Computed values

crystal, system, functional, remark, solute-to-nearest-Al distance for the Cl solute [Å], V_Vor(Cl solute) [Å3]
Cl-for-Cu substitution at the metastable form of the commensurate interface of Al-terminated θ-phase CuAl2(001) with Ta-terminated WC-structured TaN(0001), "most favorable segregation site, 1 solute per 1.08 nm², supercell with 3:15 surface cells, rotation angle 15°, in-plane strains in TaN of 0.1% and -3.7%", r2SCAN meta-GGA, "an idealized interface, with no sites tried inside the TaN; the clean interface may be only metastable", 2.26, 17.7